- hexagonal NiRu3 (space group P-6m2, No. 187): SevenNet-0 (machine-learned potential) lowest zone-center optical phonon frequency (negative if imaginary) 65.92 cm⁻¹
- tetragonal NiV8 (space group I4/mmm, No. 139): DFT-PBEsol lowest zone-center optical phonon frequency (negative if imaginary) 168.3 cm⁻¹
- tetragonal AlCNb (space group P4/nmm, No. 129): PET-OMAD-S (machine-learned potential) lowest zone-center optical phonon frequency (negative if imaginary) 167.1 cm⁻¹
- tetragonal LaMg2Zn2 (space group I4/mmm, No. 139): PET-OMat-S (machine-learned potential) lowest zone-center optical phonon frequency (negative if imaginary) 88.93 cm⁻¹
- monoclinic Ba2Br2HgO2 (space group C2/m, No. 12): DFT-PBEsol lowest zone-center optical phonon frequency (negative if imaginary) 61.29 cm⁻¹
- hexagonal CaCu2Ge (space group P63/mmc, No. 194): PET-MAD-S 1.6 (machine-learned potential) lowest zone-center optical phonon frequency (negative if imaginary) 45.88 cm⁻¹
- monoclinic MnPtRh3 (space group P21/m, No. 11): DFT-PBEsol (remark: not the ground state) lowest zone-center optical phonon frequency (negative if imaginary) 116.9 cm⁻¹
- orthorhombic Ga2NTa4 (space group Pbam, No. 55): PET-MAD-S 1.6 (machine-learned potential) lowest zone-center optical phonon frequency (negative if imaginary) 42.05 cm⁻¹
- trigonal Br6MnRbV (space group P312, No. 149): PET-OMat-S (machine-learned potential) lowest zone-center optical phonon frequency (negative if imaginary) 39.59 cm⁻¹
- monoclinic Ni3O6Tl (space group C2/m, No. 12): DFT-PBEsol lowest zone-center optical phonon frequency (negative if imaginary) 35.80 cm⁻¹
- rhombohedral Ga2In2STe3 (space group R3m, No. 160): SevenNet-l3i5 (machine-learned potential) lowest zone-center optical phonon frequency (negative if imaginary) 39.31 cm⁻¹
- rhombohedral Fe7Pt6 (space group R-3m, No. 166): PET-OMat-S (machine-learned potential) lowest zone-center optical phonon frequency (negative if imaginary) 53.28 cm⁻¹
- PtPd3Ni4 (space group I4/mmm): DFT-PBEsol lowest zone-center optical phonon frequency (negative if imaginary) 103.4 cm⁻¹
- trigonal AsBiHg (space group P3m1, No. 156): DFT-PBEsol lowest zone-center optical phonon frequency (negative if imaginary) 65.74 cm⁻¹
- tetragonal GaMg8 (space group I4/mmm, No. 139): DFT-PBEsol lowest zone-center optical phonon frequency (negative if imaginary) 98.85 cm⁻¹
- Ru2CoNi (space group P-6m2): PET-OMat-S (machine-learned potential) lowest zone-center optical phonon frequency (negative if imaginary) 114.6 cm⁻¹
- trigonal HfMoN4Ti2 (space group P-3m1, No. 164): PET-OMAD-S (machine-learned potential) lowest zone-center optical phonon frequency (negative if imaginary) 91.83 cm⁻¹
- orthorhombic FH2K3 (space group Immm, No. 71): SevenNet-l3i5 (machine-learned potential) lowest zone-center optical phonon frequency (negative if imaginary) 96.01 cm⁻¹
- tetragonal MoSi2Ta2 (space group P4/mbm, No. 127): DFT-PBEsol lowest zone-center optical phonon frequency (negative if imaginary) 94.96 cm⁻¹
- In3GaAlSb5 (space group Imm2): DFT-PBEsol lowest zone-center optical phonon frequency (negative if imaginary) 33.78 cm⁻¹
- tetragonal Hf5In2Nb (space group I4/mmm, No. 139): DFT-PBEsol lowest zone-center optical phonon frequency (negative if imaginary) 74.05 cm⁻¹
- tetragonal LaNiP2V (space group I-4m2, No. 119): PET-OMat-S (machine-learned potential) lowest zone-center optical phonon frequency (negative if imaginary) 91.24 cm⁻¹
- Ti4GeC2Bi (space group P-6m2): DFT-PBEsol lowest zone-center optical phonon frequency (negative if imaginary) 61.90 cm⁻¹
- tetragonal PV3 (space group I-4, No. 82): DFT-PBEsol lowest zone-center optical phonon frequency (negative if imaginary) 101.0 cm⁻¹